Simulation summary

We ran r2SCAN+rVV10 on tetragonal Pt1 S4 Si1 Tl2 (I4/mcm) and found that its crystal density is 6.82 g/cm^3, its signed distance to the hull of all other phases (positive above) is 28 meV atom⁻¹ and its energy of cohesion is 4.11 eV per atom. We ran r²SCAN on PtGaAl (F-43m) and found that its enthalpy of formation is -0.81 eV per atom.